Simulation summary

When Zn2OSe (I-42d) (put: acceptor, on: cation, density: saturated, kelvin: 300, level: hse06) is calculated with the equilibrium of acceptors and holes (r2SCAN, with HSE06's dopant levels and band edges), the log10 of the free holes per cm³ at 300 K is 6.8, the log10 of the dissolved acceptor atoms per cm³ is 19.1 and the Fermi level at 300 K, above the valence-band top is 0.81 eV.